Calculated properties

triclinic ScSbSe2Te (P1), Mg dopant on a Sb site (next to 6 Se), on 1 of 6 sublattice sites; PET-OMat-S+D3(BJ) (machine-learned potential); energy of substitution: -1.89 eV